Relaxed structures from a DFT study of the aqueous cleavage of the Si-N bond of Si(OSiH3)2(NH2)-NHSiH3 (a cluster model of silicon oxynitride) by HO2⁻ (keeping its O-O bond); 3 further explicit waters

They can include metastable forms and fragments. Learned potentials proposed many of the starting structures.

The reactants' complex (19 H, 2 N, 7 O and 4 Si atoms, charge -1, singlet), relaxed in B3LYP-D4 in a continuum of water:
32
pbc="F F F"
N -0.185 0.894 1.805
Si -1.063 0.474 0.392
O -0.253 1.196 -0.846
Si -0.045 0.862 -2.455
O -2.605 1.029 0.377
Si -3.695 2.024 -0.346
N -1.2 -1.206 0.196
Si -2.64 -2.103 -0.131
O 2.771 -0.507 0.663
O 2.323 -0.412 2.054
O 5.279 -1.235 0.872
O 1.406 -2.544 -0.179
O 2.556 1.976 -0.194
H 0.111 1.868 1.885
H -0.602 0.606 2.692
H -1.332 0.429 -3.051
H 0.423 2.104 -3.108
H 0.963 -0.21 -2.624
H -3.968 3.182 0.538
H -4.947 1.267 -0.573
H -3.16 2.507 -1.643
H -0.318 -1.741 0.152
H -3.603 -2.054 1
H -3.358 -1.602 -1.333
H -2.248 -3.515 -0.363
H 1.438 0.029 1.961
H 5.775 -0.434 1.096
H 4.316 -0.932 0.802
H 1.629 -3.277 0.412
H 1.969 -1.759 0.143
H 1.597 2.056 -0.317
H 2.665 1.024 0.121

The products' complex (19 H, 2 N, 7 O and 4 Si atoms, charge -1, singlet), relaxed in B3LYP-D4 in a continuum of water:
32
pbc="F F F"
N 1.489 0.362 -1.297
Si 0.325 0.847 -0.12
O 1.144 0.398 1.271
Si 1.459 1.046 2.739
O 0.162 2.474 0.147
Si -0.766 3.67 -0.495
N -0.192 -2.868 0.664
Si 0.865 -2.913 2.04
O -1.089 -0.032 0.069
O -1.147 0.679 -1.275
O 1.248 -2.46 -1.762
O -3.761 1.306 -1.572
O -1.14 -1.464 -2.99
H 2.467 0.481 -1.035
H 1.347 0.683 -2.253
H 0.205 1.322 3.487
H 2.222 2.315 2.617
H 2.273 0.077 3.512
H -0.231 4.958 0.009
H -2.18 3.539 -0.067
H -0.702 3.667 -1.978
H -2.797 1.118 -1.441
H 2.21 -2.404 1.68
H 0.379 -2.13 3.208
H 0.984 -4.337 2.442
H -0.892 -3.61 0.617
H 0.79 -2.755 -0.935
H -0.642 -1.974 0.441
H -3.926 2.102 -1.046
H 1.404 -1.496 -1.595
H -1.172 -0.669 -2.403
H -0.336 -1.932 -2.68

An intermediate (19 H, 2 N, 7 O and 4 Si atoms, charge -1, singlet), relaxed in B3LYP-D4 in a continuum of water:
32
pbc="F F F"
N 1.157 0.055 1.96
Si -0.267 -0.133 0.604
O -0.647 -1.565 1.397
Si -1.824 -2.671 1.086
O -1.517 -0.358 -0.588
Si -1.552 -0.427 -2.218
N -0.959 1.371 1.136
Si -2.474 1.995 0.577
O 2.243 0.275 -0.458
O 0.873 -0.196 -0.65
O 1.517 2.825 -0.233
O 3.317 -1.798 0.708
O 3.025 0.235 -2.964
H 1.701 0.917 1.868
H 0.761 0.032 2.903
H -3.184 -2.092 1.203
H -1.672 -3.299 -0.25
H -1.682 -3.734 2.113
H -2.98 -0.513 -2.628
H -0.968 0.778 -2.861
H -0.855 -1.628 -2.747
H 2.924 -2.58 0.294
H -3.635 1.099 0.817
H -2.719 3.247 1.346
H -2.464 2.354 -0.863
H -0.597 1.817 1.977
H 1.882 1.897 -0.337
H 2.943 -1.012 0.192
H 1.831 -0.716 1.892
H 0.63 2.672 0.136
H 2.724 0.263 -2
H 2.47 0.89 -3.413

An intermediate (19 H, 2 N, 7 O and 4 Si atoms, charge -1, singlet), relaxed in B3LYP-D4 in a continuum of water:
32
pbc="F F F"
N 0.605 -0.839 1.263
Si -0.21 0.225 0.128
O -1.134 -1.075 -0.599
Si -1.382 -2.677 -0.63
O 0.58 0.574 -1.332
Si 0.343 0.024 -2.86
N -1.66 1.118 0.456
Si -3.254 0.605 0.062
O 0.858 1.564 0.888
O 0.879 2.77 0.085
O 3.548 0.87 0.667
O 2.87 -1.842 -0.012
O 0.145 2.393 3.372
H 1.099 -0.403 2.041
H 0.055 -1.613 1.633
H -0.222 -3.41 -1.206
H -2.578 -2.971 -1.46
H -1.617 -3.219 0.739
H -1.046 0.249 -3.332
H 1.263 0.794 -3.737
H 0.675 -1.416 -2.993
H -1.568 2.023 0.911
H -4.18 1.669 0.546
H -3.509 0.44 -1.393
H -3.669 -0.661 0.724
H 0.974 2.384 -0.813
H 2.608 1.143 0.783
H 3.473 -0.064 0.381
H 2.675 -1.949 -0.955
H 2.004 -1.556 0.4
H 0.95 2.75 3.775
H 0.426 2.101 2.468

An intermediate (19 H, 2 N, 7 O and 4 Si atoms, charge -1, singlet), relaxed in B3LYP-D4 in a continuum of water:
32
pbc="F F F"
N 2.173 0.423 -0.023
Si 0.45 0.407 0.203
O -0.212 0.37 1.742
Si -0.836 1.507 2.747
O 0.325 2.123 0.012
Si -0.562 3.122 -0.922
N 0.54 -1.593 0.341
Si 0.392 -2.319 1.958
O -0.662 0.233 -1.078
O -1.291 -1.055 -1.37
O -3.328 -0.822 0.304
O 2.513 -0.243 -2.825
O 0.242 -1.79 -3.348
H 2.757 -0.314 0.366
H 2.638 1.323 0.068
H -1.983 2.216 2.127
H 0.187 2.505 3.15
H -1.313 0.799 3.96
H -2.026 2.923 -0.762
H -0.229 2.996 -2.366
H -0.251 4.516 -0.507
H 1.723 -0.8 -3.017
H 1.345 -1.691 2.894
H -1.004 -2.226 2.424
H 0.753 -3.755 1.823
H 1.35 -1.963 -0.167
H -3.284 0.103 0.584
H -0.288 -1.805 -0.284
H 2.406 0.01 -1.876
H -2.571 -0.926 -0.35
H -0.385 -1.544 -2.589
H 0.433 -2.731 -3.221

A reactant or product on its own (9 H, 1 N, 4 O and 3 Si atoms, singlet), relaxed in B3LYP-D4 in a continuum of water:
17
pbc="F F F"
N 1.305 1.449 1.819
Si 0.632 0.441 0.656
O 1.865 -0.515 0.01
O 1.291 -1.356 -1.036
O -0.466 -0.54 1.33
Si -1.653 -1.662 1.097
O -0.011 1.297 -0.558
Si -0.364 1.405 -2.166
H 1.886 2.244 1.562
H 1.52 1.107 2.753
H 1.425 -2.248 -0.666
H -2.571 -1.6 2.256
H -2.39 -1.359 -0.153
H -1.049 -3.012 1.007
H -1.308 0.329 -2.549
H 0.878 1.292 -2.965
H -0.99 2.727 -2.396
